Computed values

Formula; Symmetry; Method; Real permittivity ε′ at 633 nm; Dielectric loss factor ε″ at 633 nm wavelength
orthorhombic PtSc2Y; Cmcm; r2SCAN; -0.37; 15
AgAuIn2; Amm2; r2SCAN; -27; 22
tetragonal Mo4WV3; P4/mmm; r2SCAN; -1.8; 26
tetragonal Ni2Y5As; I4/mcm; r2SCAN; -0.93; 16
tetragonal Zn2Ru2CaC; P4/mmm; r2SCAN; 8.9; 15
tetragonal Rh3TiLa2P4; P-4m2; r2SCAN; 9.1; 18
rhombohedral Sc8CTe4S3; R-3m; r2SCAN; 4.2; 10
orthorhombic ZnY3; Immm; r2SCAN; 1.7; 16
rhombohedral Cu8MgY3; R3m; r2SCAN; -7.6; 15
AgAu2SnTe4; I-42m; r2SCAN+rVV10; 4.5; 5.3
tetragonal IrFe7; I4/mmm; r2SCAN; -3.4; 22
monoclinic Pt4RhMo; C2/m; r2SCAN; -12; 40